Simulation summary

| crystal | space group | case | theory | E_vac − E_F [eV] |
|---|---|---|---|---|
| (110)-oriented MgAuCd surface | F-43m | - | DFT (PBEsol) | 3.95 |
| RuIr2Ge7 | I4/mmm | (110) surface | r2SCAN meta-GGA | 4.64 |
| (110)-oriented Ti2CuAuSi2 surface | Pmn21 | - | r2SCAN meta-GGA | 4.29 |
| ZrIrSi | Pnma | (013) surface | r2SCAN meta-GGA | 4.14 |
| (0001)-oriented Ti2NbBC2O surface | P-3m1 | - | r2SCAN meta-GGA | 5.79 |
| (100)-oriented Ba2Ac2GeSe2S surface | Pmma | - | r2SCAN meta-GGA | 2.72 |
| (10-10)-oriented V4AlC3 MAX phase surface | P63/mmc | - | r2SCAN meta-GGA | 4.24 |
| (100)-oriented MgHf4N5 surface | I4/m | - | r2SCAN meta-GGA | 2.39 |
| (311)-oriented Y2RuCu surface | Fm-3m | - | r2SCAN meta-GGA | 3.10 |
| ThScBi | I4/mmm | (112) surface | r²SCAN+rVV10 | 3.33 |
| (21-30)-oriented YRu2 surface | P63/mmc | - | r2SCAN meta-GGA | 3.64 |
| (121)-oriented La2Pt5Bi3 surface | Ibam | - | r2SCAN meta-GGA | 3.13 |
| WIr8Hg | I4/mmm | (001) surface | r2SCAN meta-GGA | 4.16 |
| (311)-oriented MgRhIn2 surface | Fm-3m | - | r²SCAN+rVV10 | 4.09 |
| (21-31)-oriented Lu2CuAl3 surface | R-3m | - | r2SCAN meta-GGA | 3.60 |
| (10-12)-oriented Hf3GeN2 surface | P63/mmc | - | r2SCAN meta-GGA | 3.67 |